Computed values

At the HSE06 on r2SCAN geometries level, an In atom (bonded to 5 O at 2.09 to 2.21 Å) in amorphous In-Zn oxide (In:Zn = 1:5) (defect-free, quenched sample 4) (remark: such values missed their lab check, which had only other elements; a learned potential made the glass) shows a quadrupole coupling C_Q of ¹¹⁵In of -162 MHz. According to r2SCAN+rVV10, the reaction Mg(CF3COO)* + F* + CF3COOH(g) → Mg(CF3COO)2* + HF(g) at a top Mg atom (originally bonded to 5 F) on MgF2(110) (1.58 nm² cell) (remark: not checked against measurements; a state may be metastable) has a reaction energy of the ligand's uptake of 0.21 eV. At the rev-vdW-DF2 level, a single Ru-for-Ti substitution 4.5 Å deep in the Si-terminated C49-TiSi₂(021) slab (lattice constants in the order a < c < b) (remark: the real surface would probably be partly covered by its own adatoms) shows a height of Ru above the clean surface's top atoms of -4.46 Å, a displacement of Ru from the lattice site of 0.20 Å, a distance from Ru to the nearest Si of 2.50 Å, a Bader charge of Ru of -0.65 e and a largest displacement of a host atom of 0.11 Å. According to BEEF-vdW on rev-vdW-DF2 geometries, an ordered monolayer of the carboxylic acid C3H6O2 (R-COOH → RCOO* + H*, R = ethyl, H* on a surface anion) on bare (10-10) surface of AlN (remark: not checked against measurements; a small difference, which magnifies errors) has a reaction energy per added molecule (on going from 2.59 to 3.24 per nm², negative if favourable) of -4.4 eV and a reaction energy per added molecule (on going from 3.24 to 4.32 per nm², negative if favourable) of -2.5 eV. According to DD-RSH-CAM, Re_{Hf} in hafnium zirconate (P-1, #2) (atomically ordered alloy) has a zero phonon line (hole capture at charge 0) of 3.35 eV, a relaxation energy (hole capture at charge 0) of 1.44 eV, a mean phonon energy (hole capture at charge 0) of 60 meV, a lower bound on the Huang Rhys factor (hole capture at charge 0) of 23.9, a classical barrier to nonradiative capture (hole capture at charge 0) of 0.63 eV and an emission peak if radiative (hole capture at charge 0) of 1.90 eV. According to HSE06, C_O with added H near the a-Al₂O₃/a-InGaZnO₄ interface (within non-crystalline InGaZnO₄, 1.2 Å from interface no. 1) (remark: one site in one model; a metastable level; the glass itself may hold the carrier; includes a wider rearrangement of the stack; this method missed its lab check) has a transition level above valence band of amorphous InGaZnO4 (+4/+3) of 1.90 eV. According to r2SCAN-D4//ωB97X-D3(BJ), the gas-phase ligand-exchange reaction Al(C₂H₅)Cl₂ + Zn(C₂H₅)₂ → Al(C₂H₅)₂Cl + Zn(C₂H₅)Cl (remark: not checked against measurements) has a reaction enthalpy at 298 K of -2.8 kJ/mol. At the r²SCAN level, a near-interface Ge dangling-bond defect backed by one Ge and two Si at SiO₂ on relaxed Si₀.₇₅Ge₀.₂₅(001) (1.4 Å into the Si0.75Ge0.25 from interface 1, total charge 0, reaction: Ge• + H2O → Ge-OH + H) (remark: one path at one site in one model; the released atom ends up bonded, not free; more than one step, with one saddle converged; the products have a lower arrangement; not checked against measurements) shows a reverse barrier of 0.84 eV. At the r²SCAN level, oxygen vacancy with 2 incorporated hydrogen atoms near the interface of amorphous HfO₂ on amorphous SiO₂ (within non-crystalline HfO₂, 2.0 Å from interface no. 1) (remark: one site in one model; the defect moves or rebonds away from this site; a lower structure may be missing; the passivant doesn't stay bonded at the defect; an unsure charge correction; not checked against measurements) shows a binding energy (positive if bound) relative to 2 free H atoms (Fermi level at the VBM of amorphous HfO2) of 8.31 eV. At the PBEsol (partly with r2SCAN force constants) + T-matrix and Boltzmann transport level, Pᵢ in α-aluminum(III) oxide (q = -1, defect density 1×10²⁰ cm⁻³, without phonon-carrier scattering, orientational average) (remark: the same calculation in r2SCAN missed its lab check on dopants that give free carriers; the defect's scattering is probably a little low) shows a lattice thermal conductivity at 300 K (free paths limited by boundaries to 20 nm) of 9.15 W/(m K), a lattice thermal conductivity at 300 K (free paths limited by boundaries to 100 nm) of 13.3 W/(m K) and a lattice thermal conductivity at 300 K (free paths limited by boundaries to 1000 nm) of 19.0 W/(m K). At the DD-RSH-CAM level, P on Sb's site in stibnite Sb2S3 (Pnma) (on the 4c site with 6 S neighbours at a mean 2.84 Å) shows a distance from the P atom to its nearest neighbour, S (charge +2) of 1.98 Å, a displacement of the P atom from the lattice site (charge +2) of 1.76 Å, a distance from the P atom to its nearest neighbour, S (charge 0) of 2.15 Å, a displacement of the P atom from the lattice site (charge 0) of 0.38 Å, a distance from the P atom to its nearest neighbour, S (charge -2) of 2.13 Å and a displacement of the P atom from the lattice site (charge -2) of 1.27 Å. According to LC-ωPBE-D3(BJ)/SMD//B3LYP-D4, the aqueous cleavage of the Si-O bond of Si(OSiH3)3-OH (a cluster model of SiO2) by water (helped by ethylenediamine) (3 further explicit waters, etchant at 1 mol/L, associative path) (remark: this method missed its lab check) has a Gibbs energy barrier at 25 °C (largest rise from the reactants or any minimum reached first) of 59.8 kJ/mol and a log10 of the Eyring rate per bond in s⁻¹ (25 °C, 1 mol/L of etchant) of 2.3.